First-principles data

Calculations on the etch step (*Si)2SnF2 + HF(g) → (*Si)SnF3 + *SiH (HF breaking the Sn-Si back bond; once the site has reacted with 1 F2; Sn in place of the reacting Si atom) on Si(100)-(2×1):F with one F per dimer atom (in-plane cell area of 1.18 nm²) with transition-state theory on HSE06-D3(BJ)//r2SCAN+rVV10 with a ωB97M-V cluster correction (remark: r2SCAN+rVV10 missed its lab check on barriers) yield a log10 of the forward rate per vacant site (s⁻¹) from the gas at a reactant partial pressure of 1 Torr and 25 °C of -20.4, a log10 of the forward rate per vacant site (s⁻¹) from the gas at a reactant partial pressure of 1 Torr and 250 °C of -10.4, a log10 of the forward rate per vacant site (s⁻¹) from the gas at a reactant partial pressure of 1 Torr and 600 °C of -5.0, a log10(k/s⁻¹) for barrier crossing from the adsorbed state at 25 °C of -16.8, a log10(k/s⁻¹) for barrier crossing from the adsorbed state at 250 °C of -4.3 and a log10(k/s⁻¹) for barrier crossing from the adsorbed state at 600 °C of 2.4. Calculations on the etch step (*O)3TiF + HF(g) → (*O)2TiF2···*OH (HF adding across the Ti-O back bond; Ti in place of the reacting Si atom) on hydroxylated (101) face of α-cristobalite (SiO2) bearing 4.9 Q³ silanols per nm² (in-plane cell area of 1.63 nm²) with transition-state theory on HSE06-D3(BJ)//r2SCAN+rVV10 with a CCSD(T) cluster correction (remark: r2SCAN+rVV10 missed its lab check on barriers) yield a log10 of the forward rate per vacant site (s⁻¹) from the gas at a reactant partial pressure of 1 Torr and 25 °C of 2.1, a log10 of the forward rate per vacant site (s⁻¹) from the gas at a reactant partial pressure of 1 Torr and 250 °C of 2.3, a log10 of the forward rate per vacant site (s⁻¹) from the gas at a reactant partial pressure of 1 Torr and 600 °C of 2.4, a log10(k/s⁻¹) for barrier crossing from the adsorbed state at 25 °C of 6.6, a log10(k/s⁻¹) for barrier crossing from the adsorbed state at 250 °C of 9.3 and a log10(k/s⁻¹) for barrier crossing from the adsorbed state at 600 °C of 10.8.